First-principles data

A neutral Sr-site vacancy in Sr2Rh3Pt (No. 166) (24-atom supercell, referenced to the pure elements) was studied in PET-OMAD-S (machine-learned potential), where its formation energy E_f equals 3.17 eV. Within DFT (PBEsol), a neutral N-site vacancy (site 2 of 6) in In2AlN3 (No. 8) (36-atom supercell, referenced to the pure elements) is found to have a formation energy E_f of 2.83 eV. A neutral S-site vacancy (site 1 of 3) in Cd4Hg2S5Te (No. 21) (24-atom supercell, referenced to the pure elements) was studied in DFT (r2SCAN), where its formation energy E_f equals 1.81 eV. Within hybrid DFT (HSE06), a neutral Ta-site vacancy (site 4 of 5) in Ta11Ru (No. 12) (tantalum-rich, 24 atoms/cell) (remark: doubtful: it includes the strain energy of another functional's geometry) is found to have a formation energy E_f of 4.13 eV.